DFT results

1. Cl atom loss from gaseous SnF₂Cl₂ to form SnF₂Cl: PBE0-D3(BJ)//ωB97X-D3(BJ) (remark: not checked against measurements) bond cleavage energy at 0 K 3.49 eV
2. the gas-phase dissociation RuH(PF3) → RuH + PF3: PBE0-D3(BJ)//ωB97X-D3(BJ) (remark: not checked against measurements) bond cleavage energy at 0 K 2.04 eV
3. dissociation of gaseous SnF₃(NH₂) into SnF₃ and NH₂: PBE0-D3(BJ)//ωB97X-D3(BJ) (remark: not checked against measurements) bond cleavage energy at 0 K 2.99 eV
4. H atom loss from gaseous TaH₂Cl₂ to form TaHCl₂: ωB97M-V//ωB97X-D3(BJ) (remark: not checked against measurements) bond cleavage energy at 0 K 3.01 eV